{"compound": "oxygen vacancy near the a-Al2O3/a-InGaZnO4 interface", "system": "2.0 Å deep in a-Al2O3, measured from interface 2", "method": "HISS", "remark": "one site in one model; one charge is only metastable; a lower structure may be missing; the same calculation in HSE06 missed its lab check", "transition level above valence band of amorphous InGaZnO4 (+2/+1) [eV]": 5.49, "transition level above valence band of amorphous InGaZnO4 (+2/0) [eV]": 4.53}
{"compound": "*CHCHCCHC → *CCHCCHC + *H over Ni(111)", "method": "r2SCAN+rVV10//rev-vdW-DF2", "remark": "the same calculation in rev-vdW-DF2 missed its lab check", "activation barrier from the adsorbed reactant [eV]": 0.80}